amorphous indium gallium oxide with an atomic In:Ga ratio of 2:1, O atom (bonded to 2 In and 1 Ga; 3.67 Å from the defect) at an O vacancy (charge +2; the missing O was bonded to 2 In and 2 Ga; nearest metals In at 2.1 Å, Ga at 2.2 Å, In at 2.2 Å, Ga at 2.5 Å and Ga at 3.7 Å) by DFT (r2SCAN) (remark: not checked against measurements; a learned potential made the glass; without the cell's charged background, about 0.2 eV higher per unit of positive charge; with the core hole its sign may differ) => initial-state O 1s binding-energy shift (relative to its element's mean in the defect-free film) -0.09 eV, initial-state O 1s binding-energy shift (relative to the same atom without the defect) 0.16 eV
amorphous indium zinc oxide with an atomic In:Zn ratio of 1:3, O atom (bonded to 4 Zn; 2.84 Å from the defect) at an O vacancy holding one H (charge -1; as H on metal; the missing O was bonded to 2 In and 2 Zn; nearest metals Zn at 1.9 Å, In at 1.9 Å, Zn at 2.1 Å, In at 2.4 Å and Zn at 2.7 Å) by DFT (r2SCAN) (remark: not checked against measurements; a learned potential made the glass; it may ionize in a larger cell; metals trap two of the electrons, and in HSE06 such forms are almost never as stable as charge +1; without the cell's charged background, about 0.2 eV higher per unit of positive charge; with the core hole its sign may differ) => initial-state O 1s binding-energy shift (relative to its element's mean in the defect-free film) -0.32 eV, initial-state O 1s binding-energy shift (relative to the same atom without the defect) -0.02 eV